Computed values

gaseous SiCpCl (name: chloro(cyclopentadienyl)silicon) was studied in ωB97M-V//ωB97X-D3(BJ), where its change in the cation's energy on relaxing from the neutral's geometry equals -0.95 eV.